hexagonal gallium monotelluride (P63/mmc, no. 194), Be replacing Ga, 1 in 16 by PET-MAD-S 1.6+D3(BJ) (machine-learned potential) => substitution energy 0.66 eV
A15 IrV3 (Pm-3n, no. 223), Zr replacing vanadium, 1 in 24 by r2SCAN+SOC => substitution energy 0.88 eV
MgO2 (Pa-3), Be substituting for Mg, 1 in 16 by DFT (PBEsol) => substitution energy 1.41 eV
TiSi2 (P3212), Ir substituting for Ti, 1 in 9 by PET-OMAD-S (machine-learned potential) => substitution energy 0.53 eV
InCu2SeS2 (Cc, no. 9), Te replacing Se, 1 in 6 by BEEF-vdW (remark: doubtful: it includes the strain energy of another functional's geometry) => substitution energy 0.36 eV
AlGa2InSe4 (P3m1, no. 156), Hg replacing Al (next to 1 In and 3 Se), 1 in 6 by DFT (LDA) (remark: doubtful: it includes the strain energy of another functional's geometry) => substitution energy 1.27 eV
W2As3 (C2/m, no. 12), Zn replacing W (8-fold site), 1 in 12 by hybrid DFT (HSE06) => substitution energy 1.70 eV
W2Ba3O9 (R-3c, no. 167), Sb replacing W, 1 in 4 by r2SCAN+rVV10 => substitution energy 6.03 eV